Computed values

When CdS$_{2}$Se$_{2}$Zn$_{3}$ (Cm) is calculated with Stillinger-Weber (force field), the bulk modulus K is 73 GPa. We ran MACE-MPA-0 (machine-learned potential) on Mg$_{2}$SSeTeZn (C2) and found that its bulk modulus K is 47 GPa. When InLi$_{2}$SScSe$_{3}$ (P1) is calculated with DFT-PBEsol, the bulk modulus K is 34 GPa. When Cd$_{4}$MgSSe$_{4}$ (Imm2) is calculated with DFT-PBEsol, the bulk modulus K is 53 GPa. We ran DFT-PBEsol on Mg3Sc4Al (P4/mmm) and found that its bulk modulus K is 57 GPa. We ran DFT-HSE06 on Cu5Si (P-62m) and found that its bulk modulus K is 137 GPa. When AgSn4 (I4/mmm) is calculated with PET-OMat-S (machine-learned potential), the bulk modulus K is 48 GPa. When BeCN$_{2}$ (I-4m2) is calculated with DFT (LDA), the bulk modulus K is 133 GPa. We ran MACE-MPA-0 (machine-learned potential) on ordered Hf$_{0.75}$Zr$_{0.25}$O$_{2}$ (P1) and found that its bulk modulus K is 201 GPa. When Al$_{3}$CoPt$_{2}$ (P4/mmm) is calculated with DFT-PBEsol, the bulk modulus K is 201 GPa. We ran DFT-HSE06 on Ag$_{2}$BaMg (R-3m) and found that its bulk modulus K is 31 GPa. When AlIn$_{2}$LuS$_{6}$ (R3) is calculated with DFT-PBEsol, the bulk modulus K is 85 GPa. We ran DFT-PBEsol on RbK2Cu3AsP (R3m) and found that its bulk modulus K is 29 GPa. We ran DFT-PBEsol on HfZrGe (P4/nmm) and found that its bulk modulus K is 129 GPa. When AgBrK$_{2}$O (P4/mmm) is calculated with MACE-MPA-0 (machine-learned potential), the bulk modulus K is 24 GPa. We ran SevenNet-l3i5 (machine-learned potential) on LiNa2CuO2 (I4/mmm) and found that its bulk modulus K is 45 GPa. When KP$_{2}$RbZn$_{2}$ (P-3m1) is calculated with DFT-PBEsol, the bulk modulus K is 40 GPa. We ran rVV10 on S$_{2}$Se$_{4}$Sn$_{2}$Zr (P3m1) and found that its bulk modulus K is 35 GPa. We ran PET-MAD-S 1.6+D3(BJ) (machine-learned potential) on GeHfO$_{3}$ (R3m) and found that its bulk modulus K is 137 GPa. When Pb2CaSbBr2Cl (P4/mmm) is calculated with HISS, the bulk modulus K is 34 GPa. When GaRh$_{6}$Sn$_{4}$Zn (P6/mmm) is calculated with DFT-HSE06, the bulk modulus K is 147 GPa. When CdF$_{10}$HgIn$_{2}$ (P-1) is calculated with DFT-r2SCAN, the bulk modulus K is 22 GPa. We ran DFT-PBEsol on AuCa$_{2}$ (I4/mmm) and found that its bulk modulus K is 33 GPa. We ran DFT-r2SCAN on Hf$_{3}$Nb$_{5}$Ru$_{4}$ (I4/mmm) and found that its bulk modulus K is 193 GPa. We ran MACE-MPA-0 (machine-learned potential) on Pb$_{4}$S$_{2}$SeTe (R3m) and found that its bulk modulus K is 44 GPa. We ran DFT-PBEsol on Sc$_{2}$Se$_{7}$Si$_{2}$ (C2/m) and found that its bulk modulus K is 49 GPa. We ran DFT-PBEsol on CN$_{3}$Ti$_{4}$ (Amm2) and found that its bulk modulus K is 262 GPa. We ran optB88-vdW on PtNiS4 (C2/m) and found that its bulk modulus K is 57 GPa. We ran DFT-HSE06 on La3NAs2 (Immm) and found that its bulk modulus K is 81 GPa. We ran SevenNet-0 (machine-learned potential) on Mg2Co3As (R-3m) and found that its bulk modulus K is 121 GPa. When Ag$_{2}$CdI$_{4}$ (silver cadmium iodide) (P-42m) is calculated with GFN1-xTB (tight binding), the bulk modulus K is 13 GPa. We ran PET-MAD-S 1.6 (machine-learned potential) on HgS$_{2}$Sn (R3m) and found that its bulk modulus K is 34 GPa.